DFT results

- tetragonal CsNbO₃ [P4mm]: r2SCAN formation enthalpy -2.68 eV atom⁻¹
- orthorhombic Ta₃CN₂ [Amm2]: PBEsol formation enthalpy -1.01 eV atom⁻¹
- rhombohedral CaIrGaAl [R3m]: LDA (remark: doubtful: it includes the strain energy of another functional's geometry) formation enthalpy -0.58 eV atom⁻¹
- trigonal Zr₂S₂SeTe [P3m1]: HSE06+D3(BJ) formation enthalpy -1.56 eV atom⁻¹
- tetragonal MgCu₂SiTe₄ [I4̄2m]: PET-OMAD-S (machine-learned potential) formation enthalpy -0.22 eV atom⁻¹
- tetragonal KNa₂VSe₄ [I4̄2m]: WC formation enthalpy -0.90 eV atom⁻¹
- 312 MAX phase Ti₃C₂Ge: PET-OMAD-S (machine-learned potential) formation enthalpy -0.95 eV atom⁻¹
- trigonal Mg₃Zn₅S₇Se [P3m1]: r2SCAN formation enthalpy -1.21 eV atom⁻¹
- cubic MgIn₂ZnF₆ [Fm3̄m]: LDA formation enthalpy -2.51 eV atom⁻¹
- tetragonal MgMnP [P4/nmm]: HSE06 (remark: doubtful) formation enthalpy -0.50 eV atom⁻¹
- tetragonal Ir₄NbV₃ [I4/mmm]: optPBE-vdW formation enthalpy -0.50 eV atom⁻¹
- rhombohedral HfSn₃S₇Se [R3m]: PET-OMat-S (machine-learned potential) formation enthalpy -0.63 eV atom⁻¹
- trigonal ordered HgS₀.₈Te₀.₂ [P3m1]: TM (remark: doubtful: it includes the strain energy of another functional's geometry) formation enthalpy -0.08 eV atom⁻¹
- rhombohedral LaAsO₃ [R3m]: LDA formation enthalpy -2.58 eV atom⁻¹
- tetragonal Mo₂Rh [I4/mmm]: MACE-MPA-0 (machine-learned potential) formation enthalpy -0.05 eV atom⁻¹
- LiSrSb [P4/nmm]: GAM formation enthalpy -0.56 eV atom⁻¹